Calculated properties

Formula & Space group & Functional & Atomic volume [Å³ per atom] \\
\hline
Mg₉P₂₀PdSi₁₀ & No. 1 & DFT-r2SCAN & 20.8 \\
Ac₂S₇Si₂ & No. 2 & DFT-HSE06 & 24.2 \\
CdHg₂S₄Zn & No. 3 & DFT-r2SCAN & 24.1 \\
KLi2VS4 & I-42m & DFT-r2SCAN & 22.5 \\